Calculated properties

L12 HfPt3 (Pm-3m) | GGA-PBE | bulk modulus 230 GPa
Cs2CrTiCl6 (P21/c), transition: Curie | r2SCAN linear response | Curie-Weiss temperature by linear response -258 K
CoO4Zn2 (Imma) | GGA-PBE | volume 10.4 Å³ per atom
Np2Pd2In (P4/mbm) | r²SCAN | net magnetic moment 0.00 μB per atom
FeO4SiSr (I-4) | r2SCAN+rVV10 | volume 13.6 Å³ per atom
BaGa2Mg2N4 (Cm) | HSE06 | computed least direct gap 3.15 eV
In4PbTe3 (I4/mcm) | GGA-PBE | formation energy -0.24 eV per atom
BaCs2S2 (Ibam) | HSE06 | computed band gap 3.06 eV
AlCrNaO5 (P21), no spin | r2SCAN+U | volume 14.8 Å³ per atom
Li3Mn2O5 (C2/m) | r2SCAN+U | density 4.05 g/cm³ | energy above competing phases 31 meV/atom
KPSn (P63mc) | GGA-PBE | volume 30.3 Å³ per atom
spinel Cr2HgS4, double counting: following, kelvin: 600 | PBEsol+DMFT at 600 K, paramagnetic | gap of the paramagnet by DMFT 1.5 eV | paramagnet's largest lasting local moment along one axis by DMFT 3.1 μB | largest instantaneous local moment along one axis by DMFT 3.33 μB [expt.: Cr2HgS4 (spinel, Fd-3m): optical gap 1.4 eV (298 K)]
H4Li2Mn (Fd-3m) | r²SCAN | formation energy -0.26 eV per atom
BaLaMgO6Ta (P21/m) | r²SCAN | volume 13.1 Å³ per atom
MnRh3Y2 (R-3m) | GGA-PBE | formation energy -0.65 eV per atom
Sr4Hf3O10 (I4/mmm) | HSE06 | computed least direct gap 5.53 eV
Fe3S4Ti (P-43m) | r²SCAN | largest atomic moment 3.18 μB | magnetisation 0.71 T | lead of parallel spins over the best other order 26.8 meV per magnetic atom
AcFS (P4/nmm) | r²SCAN | net magnetic moment 0.00 μB per atom
PdSn2 (Fm-3m) | r²SCAN | bulk modulus 90 GPa
CsYCoSe3 (Cmcm) | r2SCAN+rVV10 | largest atomic moment 2.30 μB | magnetisation 0.00 T | lead of parallel spins over the best other order -51 meV per magnetic atom
TiGeO4 (I41md) | HSE06 | computed band gap 3.16 eV
HgRh2U3Zn3 (P-62m) | PET-OMat, quasi-harmonic to first order, on a structure that the potential relaxed and DFT didn't | mean linear thermal expansion at 300 K by a learned potential 17.3 10⁻⁶/K | mean Grüneisen parameter at 300 K by a learned potential 2.45 | thermal pressure coefficient at 300 K by a learned potential 5.05 MPa/K | thermal expansion along a at 300 K by a learned potential 21.3 10⁻⁶/K | thermal expansion along b at 300 K by a learned potential 21.3 10⁻⁶/K | thermal expansion along c at 300 K by a learned potential 9.3 10⁻⁶/K
BaCu2S4Sn (Ama2) | HSE06 | computed least direct gap 1.99 eV [expt.: BaCu2S4Sn (P31): band gap 2.05 eV]
PRhY (P-62m) | GGA-PBE | formation energy -1.25 eV per atom